First-principles data

| formula | space group | theory | remark | formation energy from the elements [eV/atom] | expt. |
|---|---|---|---|---|---|
| I3Sc | R-3 | MACE-MPA-0+D3(BJ) (machine-learned potential) | - | -1.6 | formation enthalpy -552 kJ/mol (FeCl3 type, 298 K) |
| Al3Nb5 | I4/mcm | PBEsol | - | -0.2 | - |
| CuLuO6Sc2 | P-1 | HSE06 | - | -2.9 | - |
| AuNiTaTi | P4mm | HSE06 | doubtful: it includes the strain energy of another functional's geometry | -0.3 | - |